HSE06 hybrid DFT gives NbNiGe in F-43m (on the lattice of NbNiSn) a density of states within about 0.2 eV of the Fermi level of 0.679 states/eV per atom, a spin polarisation near the Fermi level of 25.59 % and a largest spin moment on one atom of 0.196 μB.
vdW-DF gives CaGa4 in I4/mmm a density of states within about 0.2 eV of the Fermi level of 0.227 states/eV per atom.